Calculated properties

Within DFT (r2SCAN), KLa6Hf10Se6S20 (C2/m) is found to have a magnetic moment of 0.00 μB per atom.

Within DFT (r2SCAN), TiCoAs (Pnma) is found to have a magnetic moment of 0.00 μB per atom.

Within r²SCAN+rVV10, Rb3AuIn8 (I-4m2) is found to have a magnetic moment of 0.00 μB per atom.

Within DFT (r2SCAN), BaHf(BO3)2 (R-3) is found to have a magnetic moment of 0.00 μB per atom.

Mg3FeO4 (Pm-3m) was studied in DFT (r2SCAN) (remark: the magnetic order is undecided), where its magnetic moment equals 0.00 μB per atom.

Tl2Zn5Te6 (Pm) was studied in r²SCAN+rVV10, where its magnetic moment equals 0.00 μB per atom.

Within r²SCAN+rVV10, Li3Al3SbAsTe2Br2 (Pmm2) is found to have a magnetic moment of 0.00 μB per atom.

Within r²SCAN+rVV10, TlVO2F2 (Cmcm) is found to have a magnetic moment of 0.00 μB per atom.

Co2Ni5Ga4Sb4 (C2/m) was studied in r²SCAN+rVV10, where its magnetic moment equals 0.00 μB per atom.

Fe3Pt2Ga (Immm) was studied in DFT (r2SCAN), where its magnetic moment equals 1.54 μB per atom.

Within r²SCAN+rVV10, CsCuHfSe3 (Cmcm) is found to have a magnetic moment of 0.00 μB per atom.

Be11Al2Si11P24 (C2) was studied in LAK, where its magnetic moment equals 0.00 μB per atom.